First-principles data

We ran RPBE on N at the Σ9 (221)[1-10] symmetric tilt boundary in face-centred cubic Cu (solute coverage of 1.3 nm⁻²) (remark: the same calculation in r2SCAN missed its lab check) and found that its E_seg at the most stable site (reference: most stable site in bulk Cu, negative = bound) is -0.39 eV.